Calculated properties

r²SCAN+rVV10 gives a lone molybdenum adatom on the graphene surface (remark: functionals disagree on its spin) a minimum adatom–C distance at the TS of the lowest-barrier hop of 2.64 Å, a height h at the TS of the most favorable hop, above the top atom of the clean surface of 2.60 Å, a Bader charge at the transition state for the most favourable hop of 0.24 e and a Hirshfeld spin moment (absolute value) of the diffusing adatom at the top of the lowest hopping barrier of 5.39 Bohr magnetons.